Computed values

formula & space group & system & method & remark & result \\
\hline
Al1 B1 N1 P1 & P-6m2 & on the lattice of GaBNP & optB86b-vdW & - & calculated minimum vertical band gap 0.864 eV \\
Cd2 Nb1 O7 V1 & Ima2 & - & PBE+U & - & enthalpy of formation -2.24 eV atom⁻¹ \\
C3 Si2 Sn1 & Cm & - & rSCAN & doubtful: it includes the strain energy of another functional's geometry & enthalpy of formation 0.80 eV atom⁻¹ \\
Ge1 S4 Se4 Si1 Sn2 & C2 & - & GGA-PBEsol & - & enthalpy of formation -0.36 eV atom⁻¹ \\
GaAl2PAs2 & Imm2 & - & HSE06@PBE & - & calculated minimum vertical band gap 2.344 eV \\
Hf1 S4 Ti1 & I-4m2 & - & MACE-MPA-0 (machine-learned potential) & without LO-TO splitting & highest-frequency Γ mode without LO–TO splitting 298 cm⁻¹ \\
Al1 Zr1 & P4/mmm & -1.6% uniaxial strain along [001] & MACE-MPA-0 (machine-learned potential) & - & volume 19.2 Å^3/atom \\
6H-germanium carbide & - & started as P63mc & PBEsol+D3(BJ) & - & volume 11.8 Å^3/atom \\
Ge3 Ru4 Si1 & R3 & +2% biaxial strain in the (11-20) plane, other dimensions held & GGA-PBE & doubtful: the gap is so narrow that the bands may be crossed or inverted & calculated VBM–CBM gap 0.05 eV \\
Ge1 Pb1 & F-43m & - & GGA-PBE & without LO-TO splitting & highest-frequency Γ mode without LO–TO splitting 167 cm⁻¹ \\
Mo2 Nb1 & P-3m1 & - & GGA-PBEsol & - & density ρ 9.881 g/cm³; average nearest-neighbor distance 2.735 Å; lattice parameter a 4.469 Å; c-axis lattice parameter 2.768 Å; average Mo-site bond length (8 nearest neighbors) 2.745 Å \\
Ge1 Nb1 Si1 Ti1 & Pmmm & - & GGA-PBE & - & enthalpy of formation -0.37 eV atom⁻¹ \\
Au1 In2 Ni1 Pd2 & P3m1 & - & WC & - & density of states within about 0.2 eV of the Fermi energy 0.442 states/eV per atom \\
Mo1 O6 W1 & Pmm2 & - & LDA & - & volume 13.6 Å^3/atom \\
Nb2Se3Te & P-3m1 & P-3m1 order with 5% unlike pairs & PBE+D3(BJ) & - & density ρ 7.033 g/cm³; average nearest-neighbor distance 2.623 Å; lattice parameter a 3.471 Å; c-axis lattice parameter 24.90 Å \\
SrCO3 & Pnma & - & GGA-PBE & - & hole conductivity effective mass (directional harmonic mean) 2.574 m_0 \\